1. amorphous gallium-zinc oxide (1:2 Ga:Zn), O atom (bonded to 4 Zn; 3.36 Å from the defect) at interstitial H (charge -1; as a hydroxyl; nearest metals Zn at 2.2 Å, Zn at 2.4 Å, Zn at 2.4 Å, Zn at 2.4 Å and Zn at 2.7 Å): r2SCAN (remark: such values missed their lab check; a learned potential made the glass; metals trap two of the electrons, and in HSE06 such forms are almost never as stable as charge +1; includes a lasting rearrangement of the glass) quadrupole coupling C_Q of ¹⁷O -1.89 MHz, field-gradient asymmetry η 0.49
2. the third transition state in the aqueous cleavage of the Si-O bond of Si(CH2OH)(OH)2-OSiH3 (a cluster model of a low-k film or a silane's monolayer) by HF, 3 further explicit waters, etchant at 1 mol/L, associative path; at this point: Si-O breaks: B3LYP-D4/C-PCM Si-O distance (bond to the leaving group) 2.154 Å, magnitude of the imaginary frequency 70 cm-1
3. ordered Ga0.125Al0.875N (Cm), Ca-for-Al substitution, ordered alloy, Wyckoff position 2a, coordinated by 4 N at an average distance of 1.90 Å, chemical potentials referenced to the elemental phases: HSE06 (remark: a lower state may be missing; not checked against measurements) formation energy with Fermi level in mid gap 3.21 eV, most stable charge with Fermi level in mid gap -1 e, formation energy with Fermi level at valence band top (charge +1) 4.48 eV, formation energy with Fermi level at valence band top (charge 0) 4.88 eV, formation energy with Fermi level at valence band top (charge -1) 5.83 eV
4. amorphous gallium-zinc oxide (1:5 Ga:Zn), O vacancy with one H 3.4 Å away (charge 0; as H on metal; the missing O was bonded to 1 Ga and 3 Zn; the metals nearest to the vacant site are Ga at 1.6 Å, Zn at 1.9 Å, Zn at 2.4 Å, Zn at 2.5 Å and Zn at 3.3 Å): LAK on r²SCAN geometries (remark: not checked against measurements; a learned potential made the glass; the structure isn't a minimum in HSE06; this form is never the stable one in HSE06) standard deviation of the whole ESR pattern from In, Ga and H hyperfine splittings 51.4 mT, standard deviation of the whole ESR pattern from In, Ga and H hyperfine splittings (without the nucleus that adds most) 0.2 mT, participation ratio of the spin (as a share of a cell of about 150 atoms) 0.053
5. ordered Ga0.5Al0.5Sb (P-4m2), Ru-for-Ga substitution, ordered phase of the alloy: DD-RSH-CAM (remark: spin-orbit coupling matters here, and is left out; less sure for a partly filled d or f shell; a charge may not be stable) transition level above valence band (-1/-2) 0.97 eV, transition level below conduction band (-1/-2) 0.20 eV
6. planar-constrained hexagonal h-GaN with 25% of the cations replaced by Cr, zero external stress, random alloy modelled by one Ga36Cr12N48 SQS: LDA (remark: not checked against measurements; an electronic state is unsure) lattice constant a 3.331 Å, lattice constant c 4.415 Å
7. Ti2CN (I4_1/amd), Os-for-C substitution, ordered phase of the alloy: RPBE on r²SCAN geometries (remark: not checked against measurements) solution energy (against bulk Os and diamond) 7.53 eV
8. pristine ZrN(100), ordered monolayer of the carboxylic acid C19H38O2 (R-COOH → RCOO* + ½ H2, R = octadecyl), molecules packed at 3.82 per nm², 2 to a cell: rev-vdW-DF2 (remark: this kind of calculation missed its lab check; such tilts were far too large) mean tilt of the tails from the surface normal 47 degrees